Computed values

PBEsol+SOC predicts that AlNi2RuC (P4/mmm) has a DOS near EF (about ±0.2 eV) of 0.498 states/eV per atom.
DFT-HSE06 gives NiCoPt2Ge2 (P-4m2) a DOS near EF (about ±0.2 eV) of 0.259 states/eV per atom.